{"compound": "amorphous Al2O3 surface with an OH density of 7.2 nm⁻²", "system": "reaction [C2H5O]* + Mo(NtBu)2(NMe2)2 → NMe2* + [C2H5O]Mo(NtBu)2(NMe2) (Mo(NtBu)2(NMe2)2 = bis(tert-butylimido)bis(dimethylamido)molybdenum) at a full inhibitor layer of ethanol (bound by EtOH + OH* → C2H5O* + H2O; 5.4 per nm²), less one molecule per cell,, supercell area 1.11 nm², p_gas = 10 Pa", "method": "transition-state theory on ωB97M-V//r2SCAN+rVV10", "remark": "not checked against measurements; crowded by its periodic images; from a constrained structure, not a true saddle; one patch of a glass that a learned potential made; the constraint may raise the top; the slab has a lower form; with estimated vibrations", "Arrhenius activation energy of the reaction from the adsorbed state (250 °C) [eV]": 1.74, "log10 of the rate constant of the reaction from the adsorbed state in s⁻¹ (250 °C)": -8.7}
{"compound": "CaCu2Si2", "space_group": "I4/mmm", "system": "r²SCAN geometry", "method": "LAK", "ballistic conductance per area (across the (001) plane) [×10¹⁵ S/m²]": 0.664, "ballistic conductance per area (across the (100) plane) [×10¹⁵ S/m²]": 0.559, "ballistic conductance per area (across the (110) plane) [×10¹⁵ S/m²]": 0.551, "ballistic conductance per area (across the (101) plane) [×10¹⁵ S/m²]": 0.586, "ballistic conductance per area (across the (111) plane) [×10¹⁵ S/m²]": 0.565}
{"compound": "(Zn, Mo) co-doped layered hexagonal AlN with 12.5% Zn and 4.17% Mo on the cation sites, layers held flat", "system": "0 GPa, Al40Zn6Mo2N48 quasirandom supercell, single configuration", "method": "DFT-LDA", "remark": "not checked against measurements; a structure has almost no gap, so the k-mesh may be too coarse", "energy relative to the wurtzite phase [meV per formula unit]": 154.3}
{"compound": "amorphous In2O3", "system": "O atom (neighbours In at 2.10 Å (which has 5 O), In at 2.21 Å (6 O), In at 2.21 Å (6 O); 2.48 Å from the defect) at an O vacancy (charge +2; the missing O was bonded to 3 In; nearest metals In at 2.5 Å, In at 2.7 Å, In at 2.8 Å, In at 2.9 Å and In at 3.6 Å)", "method": "DFT (r2SCAN)", "remark": "not checked against measurements; a learned potential made the glass; without the cell's charged background, about 0.2 eV higher per unit of positive charge; with the core hole its sign may differ", "initial-state O 1s binding-energy shift (relative to its element's mean in the defect-free film) [eV]": -0.30, "initial-state O 1s binding-energy shift (relative to the same atom without the defect) [eV]": 0.46}
{"compound": "gaseous AlH3⁻", "system": "doublet, anion of: aluminium trihydride", "method": "ωB97X-D3(BJ)", "Hirshfeld charge on the Al atom [e]": -0.26, "Hirshfeld charge on each H atom [e]": -0.25, "Hirshfeld spin population on the Al atom": 0.88, "Hirshfeld spin population on each H atom": 0.04}
{"compound": "the reaction CH3NCH2* → CH3NCH* + H* on Si-terminated Mo3Si(110)", "method": "optB88-vdW//rev-vdW-DF2", "remark": "not checked against measurements", "reaction energy (each species adsorbed separately) [eV]": 0.46}
{"compound": "gaseous Pb(OH)", "system": "name: hydroxolead", "method": "ωB97M-V//ωB97X-D3(BJ)", "change in the cation's energy on relaxing from the neutral's geometry [eV]": -0.15, "change in the anion's energy on relaxing from the neutral's geometry [eV]": -0.09}
{"compound": "diamond cubic Si", "space_group": "Fd-3m", "system": "Zn on Si's site next to interstitial Cu, in its lowest form at each charge", "method": "DD-r2SCAN", "relaxation volume (charge 0) [Å³]": 7.1, "slope of the formation energy with tensile biaxial strain in the (001) plane (charge 0, minimum over orientations) [meV/%]": -80, "slope of the formation energy with tensile biaxial strain in the (001) plane (charge 0, maximum over orientations) [meV/%]": -43, "slope of the formation energy with tensile strain under uniaxial stress along [110] (charge 0, minimum over orientations) [meV/%]": -55, "slope of the formation energy with tensile strain under uniaxial stress along [110] (charge 0, maximum over orientations) [meV/%]": 15}
{"compound": "bare Mo(110) slab", "system": "reaction Hf(NMe2)4 → C8H23HfN4* + H* (by C-H scission; Hf(NMe2)4 = tetrakis(dimethylamido)hafnium) at a full inhibitor layer of acetic acid (bound by AcOH → C2H3O* + O* + ½ H2; 3.9 per nm²), supercell area 1.54 nm², p_gas = 10 Pa", "method": "transition-state theory on optB88-vdW//r2SCAN+rVV10", "remark": "not checked against measurements; a product has no bond to the surface, and might desorb; with estimated vibrations", "log10 of the reverse rate constant in s⁻¹ (250 °C)": 8.8}
{"compound": "diffusion of the Co self-interstitial along the coincidence interface of B20 CoSi(001) with two sheets of graphene", "system": "matched at 4:15 surface cells, rotated by 15°, graphene strained by 0.8% and -3%", "method": "rev-vdW-DF2", "remark": "the same calculation in r2SCAN missed its lab check; an idealized interface; not relaxed in its magnetic state; a lower path may exist; the interface was relaxed in a higher electronic state", "migration barrier (along [010]) [eV]": 0.86, "migration barrier in the easiest direction minus the bulk's [eV]": -0.36, "migration barrier in the easiest direction minus the bulk's, plus the segregation energy [eV]": -4.24}
{"compound": "non-crystalline In–Ga–Zn oxide with [In]:[Ga]:[Zn] = 1:3:2", "system": "O atom (bonded to 1 In and 3 Zn; 3.07 Å from the defect) at an O vacancy holding one H (charge -1; as H on metal; the missing O was bonded to 2 Ga and 1 Zn; nearest metals Zn at 1.9 Å, Ga at 2.0 Å, Ga at 2.7 Å, Ga at 3.2 Å and In at 3.4 Å)", "method": "DFT (r2SCAN)", "remark": "not checked against measurements; a learned potential made the glass; metals trap two of the electrons, and in HSE06 such forms are almost never as stable as charge +1; without the cell's charged background, about 0.2 eV higher per unit of positive charge; with the core hole its sign may differ", "initial-state O 1s binding-energy shift (relative to its element's mean in the defect-free film) [eV]": -0.11, "initial-state O 1s binding-energy shift (relative to the same atom without the defect) [eV]": -0.15}
{"compound": "Si(OH) + Cl channel of gas-phase SiCl(OH) dissociation", "method": "B2GP-PLYP-D3(BJ)//ωB97X-D3(BJ)", "remark": "not checked against measurements", "bond dissociation energy at 0 K [eV]": 4.57}
{"compound": "TiN(001)/a-ZrO2/TiN(001) stack with 5.2 extra O atoms per nm²", "system": "Zr atom (bonded to 7 O at 2.07 to 2.32 Å; 3.7 Å into the amorphous ZrO2 from the electrode's outer plane) in a stack", "method": "r2SCAN ΔSCF", "remark": "atoms' shifts narrowly missed their lab check; one small model of the interface; the shift's zero is unsure by a few tenths of an eV", "core-level Zr 3d binding-energy shift (relative to the mean line 3 to 5.5 Å from the metal in the amorphous ZrO2) [eV]": -0.05}
{"compound": "CCCC(C)O adsorbed on the Al-terminated θ-CuAl2(001) surface", "method": "RPBE//rev-vdW-DF2", "remark": "the same calculation in rev-vdW-DF2 missed its lab check; the surface itself rearranges", "formation energy (against CH4(g), H2O(g) and H2(g)) [eV]": 9.42}
{"compound": "alpha-quartz SiO2", "space_group": "P3_221", "system": "interstitial Cu atom", "method": "DFT (r2SCAN)", "remark": "the spin is unsure; a lower state may be missing", "unpaired electrons (charge +2)": 1, "unpaired electrons (charge +1)": 0.0, "unpaired electrons (charge -1)": 0.0, "local moment on the Cu atom (charge +2, in its PAW sphere) [μB]": 0.68}
{"compound": "K adatom on a free-standing 1H-WS2 monolayer with a nearest-neighbour S divacancy in the top layer", "method": "r2SCAN+rVV10", "remark": "not checked against measurements", "barrier to pass through the sheet from where it lands (from above) [eV]": 9.78, "barrier to pass through the sheet from where it lands (from below) [eV]": 9.97}
{"compound": "underdense amorphous InGaZnO4 of density 5.24 g/cm³", "system": "H atom (neighbours Ga at 1.62 Å (which has 3 O), Zn at 1.73 Å (3 O); nearest O at 2.69 and 2.69 Å) at an O vacancy holding one H (charge +1; as H on metal; the missing O was bonded to 1 In, 1 Ga and 1 Zn; nearest metals Ga at 1.6 Å, Zn at 2.1 Å, In at 2.5 Å, Zn at 3.0 Å and In at 3.6 Å)", "method": "HSE06 on r2SCAN geometries", "remark": "such values missed their lab check, which had only other elements; a learned potential made the glass", "quadrupole coupling C_Q of ²H [MHz]": 0.086, "field-gradient asymmetry η": 0.22}
{"compound": "single gas-phase pair of neutral Be and Br atoms", "system": "lowest-energy state found, with respect to the isolated atoms", "method": "scalar-relativistic r2SCAN", "remark": "not checked against measurements", "interaction energy (0.1 Å apart) [eV]": 9750.7, "interaction energy (0.125 Å apart) [eV]": 6756.5, "interaction energy (0.15 Å apart) [eV]": 4883.8, "interaction energy (0.2 Å apart) [eV]": 2789.3, "interaction energy (0.25 Å apart) [eV]": 1756.1, "interaction energy (0.3 Å apart) [eV]": 1195.1}
{"compound": "ScSi", "space_group": "Cmcm", "system": "(001)-oriented surface, axes: 4.0 × 9.9 × 3.7 Å", "method": "r2SCAN+rVV10//rev-vdW-DF2", "remark": "not checked against measurements", "surface energy [J/m²]": 1.6}
{"compound": "an isolated pair of neutral Ru and Xe atoms", "system": "lowest electronic state found, classical scattering by the repulsive part of the potential, Xe striking Ru at rest, by laboratory energy", "method": "scalar-relativistic r2SCAN", "remark": "not checked against measurements", "nuclear stopping cross section (at 230 eV) [eV Å²]": 620, "nuclear stopping cross section (at 690 eV) [eV Å²]": 1200, "nuclear stopping cross section (at 2299 eV) [eV Å²]": 2230, "nuclear stopping cross section (at 6897 eV) [eV Å²]": 3640}
{"compound": "gas-phase reaction SnEt4 → SnHEt3 + C2H4", "method": "transition-state theory on PBE0-D3(BJ)", "remark": "not checked against measurements", "log10 of the high-pressure rate constant in s⁻¹ (200 °C)": -20.6, "log10 of the high-pressure rate constant in s⁻¹ (300 °C)": -14.6, "log10 of the high-pressure rate constant in s⁻¹ (400 °C)": -10.3}
{"compound": "HfZrO4", "space_group": "Pc", "system": "vacancy of O next to a vacancy of O, polar orthorhombic phase, Hf and Zr in alternate (001) planes, charge +1, spin 1/2, on the O site with 1 Hf and 2 Zr at a mean 2.11 Å and the O site with 2 Hf and 2 Zr at a mean 2.19 Å, about C1 symmetry, nucleus: Zr with 6 O at 2.10 to 2.21 Å, with the most spin", "method": "hybrid DFT (HSE06)", "remark": "the isotropic part lacks core polarization", "axial ⁹¹Zr hyperfine coupling b (A∥ = a + 2b) [MHz]": -14.4}
{"compound": "CH3OH* → CH3O* + H* on Al/Co-terminated CoAl(110)", "method": "RPBE//rev-vdW-DF2", "remark": "not checked against measurements", "reaction energy (each species adsorbed separately) [eV]": -0.87}
{"compound": "gaseous BCl3(PMe3)", "system": "name: trichloro(trimethylphosphine)boron", "method": "binary-encounter-Bethe (BEB) theory on Hartree-Fock orbitals with an ωB97M-V threshold", "remark": "not checked against measurements", "total electron-impact ionization cross section at 70 eV [Å²]": 22.6, "total electron-impact ionization cross section at 100 eV [Å²]": 21.8, "total electron-impact ionization cross section at 200 eV [Å²]": 17.0, "total electron-impact ionization cross section at 500 eV [Å²]": 9.76, "total electron-impact ionization cross section at 1000 eV [Å²]": 5.86}
{"compound": "rearranged NH2- and NH-terminated amorphous Si3N4 surface at an adsorbed HCl coverage of 6.9 nm⁻²", "system": "cell area 1.16 nm²", "method": "r2SCAN+rVV10", "remark": "a rebuilt layer, which a real surface needn't reach; one patch of a glass that a learned potential made", "shift of the vacuum level from the unmodified surface (against the potential deep in the slab) [eV]": 0.77}
{"compound": "single Bi atom on free-standing ML 1T-PtS2 with a top-bottom S vacancy pair at the shortest possible separation", "method": "HSE06+rVV10 on r2SCAN+rVV10 geometries", "remark": "not checked against measurements; the empty opening is metastable; leaving the opening costs more", "barrier to pass through the sheet from where it lands [eV]": 2.06}
{"compound": "gaseous MoF5 in the saturated vapor over solid Mo4F20", "system": "molecular solid crystallizing in C2/m, primitive cell containing 1 formula unit", "method": "rev-vdW-DF2", "remark": "this method missed its lab check on differences between like compounds; melting and decomposition are ignored; the crystal's vibrations may need more k-points; a very soft mode may overstate the entropy and pressure; this functional's sublimation energies depend on the pseudopotentials", "mole fraction (at the temperature where the vapor pressure is 1 Torr)": 1.4e-07}
{"compound": "antipolar orthorhombic (Pbca) ZrO2 co-doped with 3.12 cat.% In and 3.12 cat.% Ta", "system": "0 GPa, Zr30InTaO64 quasirandom supercell, single configuration", "method": "r2SCAN+rVV10", "volume per cation site [Å³]": 33.58}
{"compound": "uncovered (111) face of CoSi2 with a terminal silicon–cobalt–silicon trilayer", "system": "O atom (bonded to H and C) of intact adsorbed EtCOOH, θ = 0.91 nm⁻²", "method": "PBEsol ΔSCF on r2SCAN+rVV10 geometries", "remark": "not checked against measurements; at best metastable, as a reacted form is lower", "core-level O 1s binding-energy shift (relative to O bonded to H and C in gaseous EtCOOH, after adding the adsorbate-free surface's work function) [eV]": -1.41}
{"compound": "gas-phase ion-pair dissociation e⁻ + ScCl3(PH3) → ScCl2(PH3)⁺ + Cl⁻ + e⁻", "method": "r2SCAN-D4//ωB97X-D3(BJ)", "remark": "not checked against measurements", "thermochemical threshold energy at 0 K [eV]": 7.93}
{"compound": "alpha-quartz GeO2", "space_group": "P3_121", "system": "Fe at the Ge position", "method": "DD-RSH-CAM", "remark": "this method missed its lab check on levels", "zero phonon line (electron capture at charge 0) [eV]": 5.10, "relaxation energy (electron capture at charge 0) [eV]": 1.50, "mean phonon energy (electron capture at charge 0) [meV]": 65, "lower bound on the Huang Rhys factor (electron capture at charge 0)": 23.2, "classical barrier to nonradiative capture (electron capture at charge 0) [eV]": 2.16, "emission peak if radiative (electron capture at charge 0) [eV]": 3.60}
{"compound": "interfacial O in the Cu(111)/N-TaN(0001) coincidence interface (N-terminated TaN, WC structure type)", "system": "one solute atom per 0.66 nm², with TaN strained -0.6% and -0.6% to fit a 4:3 surface-cell match at 30° rotation", "method": "DFT (r2SCAN)", "remark": "not checked against measurements; an idealized interface, with no sites tried inside the TaN", "segregation energy from an interstitial site in bulk Cu (negative if bound) (most stable site) [eV]": -0.26}